DFT results

hydrogen interstitial (H_i) in amorphous Ga-Zn oxide with Ga:Zn = 1:1 by HSE06 (relaxed in HSE06) (remark: a learned potential made the glass; not checked against measurements; some of its traps are shallow in r2SCAN, and may ionise in a larger cell) → inter-site SD of the energy change on going from the hydride to a hydroxyl beside two trapped electrons at net charge -1 0.42 eV
H interstitial in amorphous In-Ga-Zn-O (In:Ga:Zn = 2:1:2) by r²SCAN (remark: a learned potential made the glass; not checked against measurements; some of its traps are shallow in r2SCAN, and may ionise in a larger cell) → inter-site SD of the energy change on going from the hydride to a hydroxyl beside two trapped electrons at net charge -1 0.34 eV
hydrogen interstitial (H_i) in amorphous In-Ga oxide with In:Ga = 1:5 by r²SCAN (remark: a learned potential made the glass; not checked against measurements; some of its traps are shallow in r2SCAN, and may ionise in a larger cell) → inter-site SD of the energy change on going from the hydride to a hydroxyl beside two trapped electrons at net charge -1 0.28 eV
H interstitial in amorphous In-Ga-Zn-O (In:Ga:Zn = 2:2:1) by HSE06 (relaxed in HSE06) (remark: a learned potential made the glass; not checked against measurements; some of its traps are shallow in r2SCAN, and may ionise in a larger cell) → inter-site SD of the energy change on going from the hydride to a hydroxyl beside two trapped electrons at net charge -1 0.38 eV
interstitial H in amorphous In-Ga oxide (In:Ga = 3:1) by DD-PBE0 (remark: a learned potential made the glass; not checked against measurements; some of its traps are shallow in r2SCAN, and may ionise in a larger cell) → inter-site SD of the energy change on going from the hydride to a hydroxyl beside two trapped electrons at net charge -1 0.65 eV
H interstitial in amorphous In-Ga-Zn-O (In:Ga:Zn = 4:2:3) by HSE06 (relaxed in HSE06) (remark: a learned potential made the glass; not checked against measurements; some of its traps are shallow in r2SCAN, and may ionise in a larger cell) → inter-site SD of the energy change on going from the hydride to a hydroxyl beside two trapped electrons at net charge -1 0.35 eV